{"formula": "AgYF4", "sg": "R-3m", "xc": "LDA", "remark": "doubtful: it includes the strain energy of another functional's geometry", "ΔHf [eV/atom]": -3.30}
{"formula": "fcc Cu", "case": "(111) face, 6.3 Å film", "experimental value": "Cu (Fm-3m): mean surface energy = 1.78 J/m²", "xc": "SevenNet-0 (machine-learned potential)", "γ_surf [J m-2]": 1.32}
{"formula": "TaAlO4", "sg": "P2/c", "case": "(001) face, 4.9 Å film", "xc": "PBEsol", "ionization potential (IP) [eV]": 6.84}
{"formula": "La3Y3Nb2O14", "sg": "C2", "xc": "LDA", "cell volume per atom [A^3/atom]": 13.2}